{"compound": "MgSn2Se4", "space_group": "C2/m", "method": "r2SCAN+rVV10", "electric field gradient (EFG) Vzz at magnesium nuclei [×10²¹ V/m²]": -0.36, "asymmetry parameter of the electric field gradient at Mg": 0.88, "Mg quadrupolar coupling magnitude [MHz]": 1.72, "highest nuclear quadrupole resonance frequency of magnesium [MHz]": 0.463, "electric field gradient (EFG) Vzz at tin nuclei [×10²¹ V/m²]": -18.2, "asymmetry parameter of the electric field gradient at Sn": 0.03}
{"compound": "YScPdPt", "space_group": "Amm2", "method": "DFT (r2SCAN)", "electric field gradient (EFG) Vzz at yttrium nuclei [×10²¹ V/m²]": 3.18, "asymmetry parameter of the electric field gradient at Y": 0.82, "electric field gradient (EFG) Vzz at scandium nuclei [×10²¹ V/m²]": -1.02, "asymmetry parameter of the electric field gradient at Sc": 0.83, "Sc quadrupolar coupling magnitude [MHz]": 5.43, "highest nuclear quadrupole resonance frequency of scandium [MHz]": 1.08}